Simulation summary

PBEsol gives the band of the bend of OH bonded to Si (mixed with the Si-O stretch of OH bonded to Si; motion of the slab's own bonds; the higher in wavenumber of 2 such; one mode per cell) at the reacting site after the step Mo(CO)6 → Mo(CO)5* + CO on α-cristobalite SiO2(101) with a single-silanol density of 4.9 nm⁻² (1.6 nm² cell) (remark: not checked against measurements; the product may have lower forms) an absolute IR intensity A per cell (E-field perpendicular to the surface) of 1.2 km/mol.